First-principles data

* B4N3P (space group Amm2), C substituting for P, 1 in 8: DFT-HSE06 calculated width of the largest electronic gap close to EF 1.145 eV, calculated gap between the highest occupied and lowest unoccupied levels 0.000 eV
* SnCdCu2Te4 (space group I-42m, tetragonal), iodine incorporated on the tellurium sublattice, 1 in 16: DFT-HSE06 calculated width of the largest electronic gap close to EF 0.357 eV, calculated gap between the highest occupied and lowest unoccupied levels 0.000 eV
* ordered InP0.75Sb0.25 (space group P1, triclinic): DFT-HSE06 calculated width of the largest electronic gap close to EF 0.481 eV, calculated gap between the highest occupied and lowest unoccupied levels 0.481 eV
* 2H-tin(IV) sulfide, cadmium incorporated on the tin sublattice, 1 in 9: DFT-r2SCAN calculated width of the largest electronic gap close to EF 1.439 eV, calculated gap between the highest occupied and lowest unoccupied levels 0.000 eV; vs lab value: SnS2 (P-3m1): band gap = 2.1 eV (n-type)